Computed values

We ran PBE+D3(BJ) on a (10-10)-cut slab of AlAs (around 14 angstroms thick, outermost arsenic swapped out for nitrogen) and found that its electron affinity χ is 3.67 eV. When the (100) face of ordered Sn0.25Si0.75 (P2/m) (H-passivated thin film, t = 17.1 Å) is calculated with HSE06@PBE, the electron affinity χ is 3.69 eV. When the (110) face of zinc-blende BeS (slab thickness = 5.2 Å) is calculated with WC, the electron affinity χ is 2.42 eV. When a (110)-cut slab of LiI (thickness: approx. 10 Å) is calculated with LDA, the electron affinity χ is 2.41 eV.